TiMn2Ga5 [I4/mmm], (100) surface, 7.6 Å film / PBEsol / mean NN distance 2.567 angstrom / vertical distance between the film's topmost and bottommost nuclei 6.064 angstrom / shortest interatomic distance d_min 2.479 angstrom
Pt4CuSn [C2/m], (100) face, 8.8 Å slab / PBEsol / E_vac − EF 5.17 eV
CdSn3Se4 [P4/mmm], (110) face, 8.8 Å slab / r2SCAN (remark: doubtful: the gap is so narrow that the bands may be crossed or inverted) / computed bandgap 0.03 eV
Zr2VSi2 [P4/mbm], (100) face, 6.6 Å slab / r2SCAN / E_vac − EF 3.63 eV